Calculated properties

Task: estimate the transition-state theory on RPBE//r2SCAN+rVV10 result for the ligand transfer F* + BCl3 → Cl* + BFCl2, which hands Cl to a top Si atom (originally bonded to 3 O and 1 F) on amorphous SiO2 with 4.1×10¹⁴ F atoms/cm² (simulation cell with a 1.45 nm² cross-section parallel to the surface) (remark: r2SCAN+rVV10 missed its lab check on barriers; one patch of a glass that a learned potential made).
Answer: common logarithm of the reaction frequency per free site in s⁻¹ at 150 °C, gas supplied at 1 Torr -20.2, common logarithm of the reaction frequency per free site in s⁻¹ at 250 °C, gas supplied at 1 Torr -16.2 and common logarithm of the reaction frequency per free site in s⁻¹ at 350 °C, gas supplied at 1 Torr -13.4

Q: What does transition-state theory on HSE06-D3(BJ)//r2SCAN+rVV10 give for the reaction SiCl2(g) + Cl* → SiCl3* (insertion in a surface bond) at a surface Ge atom next to Si on Si(001)-(2×1)-Cl surface (cell cross-section 2.36 nm² parallel to the surface) (remark: not checked against measurements)?
A: The log10 of the number of barrier crossings per second per free site from the gas at 1 Torr, 400 °C is 2.0, the log10 of the number of barrier crossings per second per free site from the gas at 1 Torr, 600 °C is 1.9, the log10 of the number of barrier crossings per second per free site from the gas at 1 Torr, 800 °C is 1.8, the log10 of the number of barrier crossings per second per free site from the gas at 1 Torr, 1000 °C is 1.8, the base-10 logarithm of the rate constant (s⁻¹) at 400 °C, with the adsorbed state as the initial state is 10.1 and the base-10 logarithm of the rate constant (s⁻¹) at 600 °C, with the adsorbed state as the initial state is 10.5.

Q: What does transition-state theory on RPBE//r2SCAN+rVV10 give for the reaction Si2H6(g) → Si2H5* + H* (dissociative adsorption) at the two atoms of one dimer (bare Ge and bare Ge) on clean Si0.75Ge0.25(001)-(2×1) at the in-plane lattice constant of Si (−1.0% strain) (cell cross-section 2.36 nm² parallel to the surface) (remark: r2SCAN+rVV10 missed its lab check on barriers; one random arrangement of the alloy)?
A: The log10 of the number of barrier crossings per second per free site from the gas at 1 Torr, 400 °C is -5.3, the log10 of the number of barrier crossings per second per free site from the gas at 1 Torr, 600 °C is -3.8, the log10 of the number of barrier crossings per second per free site from the gas at 1 Torr, 800 °C is -2.8 and the log10 of the number of barrier crossings per second per free site from the gas at 1 Torr, 1000 °C is -2.0.

Q: What does transition-state theory on HSE06-D3(BJ)//r2SCAN+rVV10 give for the etch step (*Si)SiCl3 + HCl(g) → *SiH + SiCl4(g) (HCl breaking the last Si-Si back bond; once the site has reacted with 2 HCl) on Si(111) with one H bonded to every outermost Si atom (simulation cell with a 1.15 nm² cross-section parallel to the surface) (remark: r2SCAN+rVV10 missed its lab check on barriers; a higher saddle may lie on the way; other bonds change too)?
A: The common logarithm of the reaction frequency per free site in s⁻¹ at 25 °C, gas supplied at 1 Torr is -24.8, the common logarithm of the reaction frequency per free site in s⁻¹ at 250 °C, gas supplied at 1 Torr is -12.8, the common logarithm of the reaction frequency per free site in s⁻¹ at 600 °C, gas supplied at 1 Torr is -6.4, the base-10 logarithm of the forward rate constant in s⁻¹ at 25 °C, with the adsorbed state as the initial state is -19.2 and the base-10 logarithm of the forward rate constant in s⁻¹ at 250 °C, with the adsorbed state as the initial state is -6.1.

Task: estimate the transition-state theory on RPBE//r2SCAN+rVV10 result for the reaction SiH3CH3(g) → SiH2CH3* + H* (dissociative adsorption) at the two atoms of one dimer (bare Si and bare Si) on bare Si(001)-2×1 surface with one C atom occupying the closest equivalent top-layer position that has no bond to the site (cell cross-section 2.36 nm² parallel to the surface) (remark: r2SCAN+rVV10 missed its lab check on barriers).
Answer: log10 of the number of barrier crossings per second per free site from the gas at 1 Torr, 400 °C -0.4, log10 of the number of barrier crossings per second per free site from the gas at 1 Torr, 600 °C 0.1, log10 of the number of barrier crossings per second per free site from the gas at 1 Torr, 800 °C 0.5 and log10 of the number of barrier crossings per second per free site from the gas at 1 Torr, 1000 °C 0.8

Q: What does transition-state theory on HSE06-D3(BJ)//r2SCAN+rVV10 give for the etch step (*Ge)(*GeH)2GeF + HCl(g) → (*Ge)(*GeH)GeClF + *GeH2 (HCl breaking the Ge-Ge chain bond) on hydrogen-terminated germanium (110) with one Ge-H bond per top-layer atom (computational cell spanning 1.36 nm² in the surface plane) (remark: r2SCAN+rVV10 missed its lab check on barriers)?
A: The decadic logarithm of the barrier-crossing frequency per vacant site in s⁻¹ from the gas at 1 Torr and 25 °C is -25.3, the decadic logarithm of the barrier-crossing frequency per vacant site in s⁻¹ from the gas at 1 Torr and 250 °C is -13.0, the decadic logarithm of the barrier-crossing frequency per vacant site in s⁻¹ from the gas at 1 Torr and 600 °C is -6.4, the log10 of the forward rate constant (s⁻¹) at 25 °C, starting from the adsorbed reactant is -21.1, the log10 of the forward rate constant (s⁻¹) at 250 °C, starting from the adsorbed reactant is -6.7 and the log10 of the forward rate constant (s⁻¹) at 600 °C, starting from the adsorbed reactant is 1.0.

Task: estimate the transition-state theory on HSE06-D3(BJ)//r2SCAN+rVV10 result for the reaction Ge2H6(g) → GeH3* + GeH3* (dissociative adsorption) at the two atoms of one dimer (bare Ge and bare Ge) on otherwise H-covered Ge0.875Sn0.125(001)-2×1, strained to the lattice of Ge (−1.9%) (2.56 nm² cell) (remark: r2SCAN+rVV10 missed its lab check on barriers; one random arrangement of the alloy).
Answer: log10 of the number of barrier crossings per second per free site from the gas at 1 Torr, 300 °C 2.2, log10 of the number of barrier crossings per second per free site from the gas at 1 Torr, 400 °C 2.1, log10 of the number of barrier crossings per second per free site from the gas at 1 Torr, 500 °C 2.0, base-10 logarithm of the rate constant (s⁻¹) at 300 °C, with the adsorbed state as the initial state 7.2, base-10 logarithm of the rate constant (s⁻¹) at 400 °C, with the adsorbed state as the initial state 7.9 and base-10 logarithm of the rate constant (s⁻¹) at 500 °C, with the adsorbed state as the initial state 8.5